{"compound": "interstitial O near the interface of SiO2 on Si0.75Ge0.25(001) strained to Si", "system": "depth 1.9 Å in amorphous SiO2 measured from interface 1, bonds to 1 Ge and 2 Si in the +1 charge state and to 2 Si in the -2 state", "method": "HSE06", "remark": "one site in one model; this method missed its lab check", "isotropic Ge-73 hyperfine coupling constant of the atom with the largest spin density, charge state -1 [MHz]": -35.6}
{"compound": "otherwise H-passivated Ge(110) surface", "system": "reaction GeH3* + H* → GeH2* + H2(g) (elimination from an adsorbed fragment; the group's H leaves with the other site's H) at two bonded surface atoms (Ge-GeH3 and Ge-H), lateral cell area of 1.36 nm²", "method": "r²SCAN+rVV10", "ZPE contribution to the activation energy [eV]": -0.09}
{"compound": "a free-standing (100) film of 8 cation layers cut from anatase (I41/amd) TiO2", "system": "2×1 cell, with 3 × (O added as a peroxide) on each face per 72 Å² cell", "method": "one-shot HSE06 on r²SCAN+rVV10 orbitals and geometries", "remark": "not checked against measurements; the k-mesh can miss a band edge", "mean ionization potential (IP) of the top and bottom surfaces [eV]": 7.52}
{"compound": "the gas-phase ligand exchange PtCl2(CO)2 + Al(N(CH3)2)3 → Pt(N(CH3)2)Cl(CO)2 + Al(N(CH3)2)2Cl", "method": "ωB97X-D3(BJ)", "first reactant's reacting Pt–Cl bond length [angstrom]": 2.28, "Pt–Cl Mayer bond order in the first reactant (reacting bond)": 0.81, "Hirshfeld partial charge on the Pt atom of the first reactant [e]": 0.33, "length of the reacting Al–N bond in the second reactant [angstrom]": 1.78, "BO_Mayer(Al–N) of the reacting bond in reactant 2": 1.11, "Hirshfeld charge at the Al center of the second reactant [e]": 0.58}